At the MACE-MPA-0 (machine-learned potential) level, RuCo3 (P-6m2) shows an E$_{form}$ of 0.11 eV/atom.
According to PBEsol, neutral $\mathrm{Va_{W}}$ in C$_{2}$N$_{3}$Nb$_{4}$W (P-6m2) (40-atom supercell, elemental reference states) has a defect formation enthalpy ΔH$_{f}$ of 3.31 eV.
According to r2SCAN, a neutral Ir interstitial in BaIrRhB2 (I-4m2) (25-atom cell) has a maximum atomic displacement in the host lattice of 3.087 Å.
According to AM05, AlBaGaSe$_{4}$ (Ama2) has a reciprocal of the direction-averaged inverse hole effective mass of 0.677 m0.
According to PBEsol, $\mathrm{Mn_{Rh}}$ in Co$_{7}$Rh (Fm-3m) (1 out of 4) (remark: doubtful: two programs disagree under PBEsol) has a net spin magnetic moment per cell of 48.76 μ_B and a maximum atom-resolved spin moment of 2.076 μ_B.
At the r2SCAN level, V substituting for Ti (site 1 of 3) in Ti5Sn2 (C2/m) (1 in 20) shows a density of electronic states g(E) within roughly 0.4 eV on either side of the Fermi level of 0.806 states/eV per atom, a spin polarisation of the electronic states near the Fermi level of 2.73 %, a net spin magnetic moment per cell of 1.161 μ_B and a maximum atom-resolved spin moment of 2.251 μ_B.
According to LDA, CdS$_{2}$Se$_{2}$Zn$_{3}$(010) (Cm) (7.9 Å thick film) has an E$_{vac}$ − E$_{CBM}$ of 3.94 eV.
According to r2SCAN, neutral $\mathrm{Ga_{Pd}}$ in Ga$_{4}$PdRh$_{2}$Y (R-3m) (periodic cell with 32 atoms) has a mean outward NN displacement Δr around the defect of 0.044 Å and a maximum atomic displacement in the host lattice of 0.063 Å.
According to PET-OMAD-S (machine-learned potential), Ga$_{4}$ScZr (Imm2) has a cell volume per atom of 17.2 Å3/atom.
At the HSE06 level, Cu$_{2}$HgSe$_{2}$SiTe$_{2}$ (C2) shows a calculated widest band gap in the vicinity of the Fermi level of 0.864 eV and a calculated HOMO-LUMO gap of 0.864 eV.
According to PBEsol, InS$_{2}$Te(11-20) (R-3m) (7.5 Å thick film) has a surface energy σ of 0.35 J m-2.
At the MS-B86bl level, the (100) surface of Cu8Sn (I4/mmm) (7.8 Å film) shows an electron work function of 4.31 eV.
According to HSE03, Ge$_{2}$IrTi$_{2}$(100) (P4/mnc) (12.8 Å thick film) has a calculated band gap E$_{g}$ of 0.00 eV.
At the r2SCAN level, Mo$_{5}$NbTi(100) (Fmm2) (7.9 Å thick film) shows an electron work function of 3.80 eV.
According to HSE06, a sheet of ZnPS3 has an ionization potential of 7.05 eV.
According to HSE06, $\mathrm{N_{O}}$ in FHMgO (Pnma) (1 out of 8) has a calculated widest band gap in the vicinity of the Fermi level of 2.892 eV, a calculated HOMO-LUMO gap of 2.892 eV, a net spin magnetic moment per cell of 1 μ_B and a maximum atom-resolved spin moment of 0.588 μ_B.
At the HSE06 level, Ga$_{6}$Sn(100) (P4/nbm) (8.6 Å thick film) (remark: doubtful) shows a density of electronic states g(E) within roughly 0.2 eV on either side of the Fermi level of 0.321 states/eV per atom.
At the r2SCAN level, GeIr$_{2}$La (I4$_{1}$/amd) shows a cell parameter a of 4.193 Å and a lattice parameter c of 36.04 Å.
According to PBEsol, IrNiO$_{6}$Sr$_{2}$(100) (I4/m) (5.5 Å thick film) has a net spin moment of 0.29 μB/atom.
At the r2SCAN level, Ni substituting for Fe in FeMnAl2 (P4/mmm) (1 in 8) (remark: doubtful) shows a density of electronic states g(E) within roughly 0.4 eV on either side of the Fermi level of 0.513 states/eV per atom, a spin polarisation of the electronic states near the Fermi level of -37.27 %, a net spin magnetic moment per cell of 23.53 μ_B and a maximum atom-resolved spin moment of 3.229 μ_B.
According to r2SCAN, neutral $\mathrm{Ga_{In}}$ (site 2 of 5) in As$_{4}$GaIn$_{5}$P$_{2}$ (P3m1) (periodic cell with 36 atoms) has a mean outward NN displacement Δr around the defect of -0.140 Å and a maximum atomic displacement in the host lattice of 0.163 Å.
According to HSE06, Au$_{4}$InSrZn(100) (I-4m2) (10.6 Å thick film) has a calculated band gap E$_{g}$ of 0.00 eV.
According to r2SCAN, CrRh$_{3}$(311) (Pm-3m) (5.6 Å thick film) (remark: doubtful) has an electron work function of 4.38 eV.
According to HSE06, As$_{3}$Ga$_{4}$InP$_{2}$(100) (I-4m2) (8.0 Å thick film) has a mean nearest-neighbour distance of 2.417 Å, a height difference between the highest and lowest nuclei in the film of 6.546 Å and a closest atom–atom distance of 2.333 Å.